{"formula": "LiFeF6", "sg": "R-3, no. 148", "xc": "DFT-HSE06", "maximum atom-resolved spin moment [μB]": 2.595}
{"formula": "Na2PtI6", "sg": "R-3, no. 148", "xc": "rVV10", "bulk modulus B_0 [GPa]": 18}
{"formula": "Sc2NbVO7", "sg": "Cm, no. 8", "xc": "DFT (LDA)", "maximum atom-resolved spin moment [μB]": 1.218}
{"formula": "TiCuAl4", "sg": "Amm2", "xc": "HISS", "N(E) within ~0.2 eV of E_F [states/eV per atom]": 0.203}
{"formula": "TiIrRhAl", "sg": "I-4m2, no. 119", "xc": "DFT-HSE06", "calculated energy band gap [eV]": 0.00}
{"formula": "Ni4Au", "sg": "R-3m", "case": "at 6 GPa", "xc": "EAM (force field)", "remark": "without LO-TO splitting", "highest phonon wavenumber at q = 0 (without LO–TO splitting) [1/cm]": 311}
{"formula": "Nb2VW", "sg": "Fm-3m, no. 225", "xc": "DFT-r2SCAN", "calculated energy band gap [eV]": 0.00}
{"formula": "Al4NP2Sb", "sg": "P-4m2, no. 115", "case": "+1.6% biaxial strain in the (110) plane", "xc": "DFT-HSE06", "remark": "without LO-TO splitting", "highest phonon wavenumber at q = 0 (without LO–TO splitting) [1/cm]": 501}
{"formula": "K2H2SSe", "sg": "Pm", "xc": "rMGGAC", "average electron effective mass [m_e]": 0.47}
{"formula": "BeCd3Se4", "sg": "I-42m, no. 121", "xc": "DFT-PBEsol", "remark": "without LO-TO splitting", "highest phonon wavenumber at q = 0 (without LO–TO splitting) [1/cm]": 459}
{"formula": "MgNi4Sb", "sg": "F-43m", "xc": "DFT-PBEsol", "remark": "without LO-TO splitting", "highest phonon wavenumber at q = 0 (without LO–TO splitting) [1/cm]": 357}
{"formula": "Ra2LaBiO6", "sg": "C2/m", "xc": "DFT-PBEsol", "lattice parameter a [angstrom]": 10.79, "cell length b [angstrom]": 6.233, "lattice parameter c [angstrom]": 6.288, "D_calc [g/cm^3]": 8.616, "average nearest-neighbour interatomic distance [angstrom]": 2.280, "conventional unit-cell parameter β [degrees]": 125.3}
{"formula": "AlGa3Se6", "sg": "P1", "xc": "DFT-PBEsol", "v_t (polycrystal) [km/s]": 2.110, "elastic Debye temperature θ_D [K]": 239.5}
{"formula": "Cd3STe2", "sg": "C2, no. 5", "case": "on the lattice of Hg3STe2", "xc": "DFT-HSE06", "remark": "doubtful: this method may have relaxed the cell to another structure than the given one", "calculated min. direct gap [eV]": 0.940}
{"formula": "Sc2ZrAlN", "sg": "P4/mmm, no. 123", "xc": "DFT (LDA)", "N(E) within ~0.2 eV of E_F [states/eV per atom]": 0.472}
{"formula": "ordered Sn0.25Si0.75", "sg": "Pmn21, no. 31", "xc": "DFT-r2SCAN", "mean atomic volume [Å3/atom]": 23.4}